Simulation summary

We ran r2SCAN meta-GGA on Ni interstitial at the 90° Shockley partial dislocation in Ge (Fd-3m) (Burgers vector 1/6⟨112⟩, line along ⟨110⟩, glide plane (111), core structure: glide set, with the double-period reconstruction, one defect per 16.1 Å of line) and found that its distance between nickel and its closest atom in the bulk, charge 0 is 2.40 Å, its net charge on the nickel atom from Löwdin population analysis, for the bulk defect with total charge 0 is 0.49 e and its relaxation volume in the bulk, charge state 0 is 7.5 Å3.